{"compound": "hydrolytic splitting of the silicon–oxygen bond of Si(OH)F2-OH with water as solvent", "system": "3 further explicit waters, in pure water, associative path", "method": "ωB97M-V/SMD//B3LYP-D4", "remark": "this method missed its lab check", "ΔG of the reactant complex vs. separated reactants (25 °C) [kJ/mol]": 6.3, "Gibbs energy of activation Δ‡G for TS1 measured from the isolated reactants (formation of the Si-O bond, 25 °C) [kJ/mol]": 24.6, "relative Gibbs energy of the intermediate adduct (25 °C, separated reactants taken as zero) [kJ/mol]": 16.7, "relative Gibbs energy of TS2 at 25 °C (Si-O cleavage and 2 H transfers, separated reactants set to zero) [kJ/mol]": 68.8, "relative Gibbs energy of the post-reaction complex (25 °C, separated reactants as zero) [kJ/mol]": 6.6}
{"compound": "polar orthorhombic (Pca21) HfO2 with Al on 6.25% of the cation sites and Nb on 6.25% of the cation sites", "system": "stress-free, one quasi-random Hf28Al2Nb2O64 cell, uniform polarization reversal with the polar and spacer layers swapping roles", "method": "HSE06 on r²SCAN+rVV10 geometries", "remark": "not checked against measurements; may be too low, as this method's own top may lie elsewhere", "switching barrier Eb [meV per formula unit]": 14.7}
{"compound": "adlayer of acac on Al-terminated RuAl(100)", "system": "1.07 nm² cell, acac: acetylacetonate", "method": "RPBE//rev-vdW-DF2", "remark": "not checked against measurements", "mean formation energy per adsorbate at 0.9 per nm², referenced to CH4(g), H2O(g) and H2(g) [eV]": 4.81, "mean formation energy per adsorbate at 2.8 per nm², referenced to CH4(g), H2O(g) and H2(g) [eV]": 4.78, "mean formation energy per adsorbate at 3.7 per nm², referenced to CH4(g), H2O(g) and H2(g) [eV]": 5.47}
{"compound": "indium gallium oxide (amorphous, 2 In per 1 Ga)", "system": "Ga atom (bonded to 4 O at 1.81 to 1.88 Å) (the lower in coupling of 2 such), defect-free, quenched sample 2", "method": "r²SCAN with semicore states", "remark": "such values missed their lab check; a learned potential made the glass", "⁷¹Ga C_Q [MHz]": 14.7}
{"compound": "the gas-phase reaction Ta(NEtMe)5 + H2S → Ta(NEtMe)4(SH) + HNEtMe", "method": "ωB97M-V//PBE0-D3(BJ)", "remark": "not checked against measurements", "ΔrH(298 K) [kJ/mol]": -33.5, "Gibbs free energy of reaction at 298 K and 1 bar [kJ/mol]": -47, "Gibbs free energy of reaction at 500 K and 1 bar [kJ/mol]": -56, "Gibbs free energy of reaction at 700 K and 1 bar [kJ/mol]": -64}
{"compound": "cleavage of the Si-N bond in Si(NH2)F2-NHSiH3 (a Si3N4 model cluster) by aqueous F⁻", "system": "3 further explicit waters, etchant at 1 mol/L, associative path", "method": "ωB97M-V/SMD//B3LYP-D4", "remark": "this method missed its lab check", "electronic energy of the adduct (third intermediate) referenced to the infinitely separated reactants [kJ/mol]": -100.4, "electronic energy of the fourth transition state relative to the separated reactants (Si-F forms) [kJ/mol]": -59.6, "E_rel of intermediate 4 (adduct, electronic energy, zero at isolated reactants) [kJ/mol]": -110.5, "electronic energy of the fifth transition state relative to the separated reactants (H transfer) [kJ/mol]": -80.3, "electronic energy of the 5th intermediate (adduct) minus the sum of the electronic energies of the isolated reactants [kJ/mol]": -85.3, "electronic energy of the sixth transition state relative to the separated reactants (H transfer) [kJ/mol]": -70.3}
{"compound": "perovskite CaTiO3 with 1 La for Ca and 1 N for O in 8 formula units", "system": "lowest arrangement found, stress-free, space group P1, pseudocubic axes a ≤ b ≤ c", "method": "LDA", "remark": "not checked against measurements", "unit-cell edge length a [Å]": 3.773, "lattice parameter b [Å]": 3.783, "cell length c [Å]": 3.807, "V/Z [Å³]": 54.33, "mean interoctahedral B–X–B bond angle [deg]": 154.0, "largest departure of a unit-cell angle from 90° [deg]": 0.9}
{"compound": "the gas-phase ligand exchange Si(CH3)3(N(CH3)2) + Si2H6 → SiH(CH3)3 + CH3N(CH3)SiH2SiH3", "method": "r²SCAN-D4//ωB97X-D3(BJ)", "remark": "not checked against measurements", "activation enthalpy at 298 K relative to the separated reactants on the singlet surface [kJ/mol]": 113.2}